formula; system; method; remark; result
SiO₂(101) (α-cristobalite, 4.9 single silanols/nm²); "reaction Y-O-H* + InMe3 → Y-O-InMe2* + CH4 (next cycle's ligand exchange; following O-H* + YCp3 → O-Y(C5H5)2* + CpH and then O-Y(C5H5)2* + H2O → O-Y(C5H5)(OH)* + CpH and then O-Y(C5H5)(OH)* + H2O → O-Y(OH)2* + CpH; the grafted Y is bonded to three O and one OH of the surface), 1.63 nm² supercell"; transition-state theory on HSE06-D3(BJ)//r2SCAN+rVV10; "r2SCAN+rVV10 missed its lab check on barriers; a surface group had already gained or lost an atom, unlike in the equation; the reference surface relaxed to a lower form; the starting fragment isn't quite the equation's"; "log10 of the rate of crossing the barrier in s⁻¹ (from the gas at 1 Torr, per free site, 200 °C) -0.9; log10 of the rate of crossing the barrier in s⁻¹ (from the gas at 1 Torr, per free site, 300 °C) -0.8; log10 of the rate of crossing the barrier in s⁻¹ (from the gas at 1 Torr, per free site, 400 °C) -0.8; log10 of the rate constant of crossing the barrier in s⁻¹ (from the adsorbed state, 100 °C) -2.7; log10 of the rate constant of crossing the barrier in s⁻¹ (from the adsorbed state, 200 °C) 0.7; log10 of the rate constant of crossing the barrier in s⁻¹ (from the adsorbed state, 300 °C) 2.8"
Ge(111), with one H on each top Ge atom; etch step (*Ge)GeH3 + HF(g) → *GeH + GeH3F(g) (HF breaking the last Ge-Ge back bond), 1.25 nm² cell; transition-state theory on RPBE//r2SCAN+rVV10; r2SCAN+rVV10 missed its lab check on barriers; "log10 of the rate of crossing the barrier in s⁻¹ (from the gas at 1 Torr, per free site, 25 °C) -26.2; log10 of the rate of crossing the barrier in s⁻¹ (from the gas at 1 Torr, per free site, 250 °C) -13.8; log10 of the rate of crossing the barrier in s⁻¹ (from the gas at 1 Torr, per free site, 600 °C) -7.2"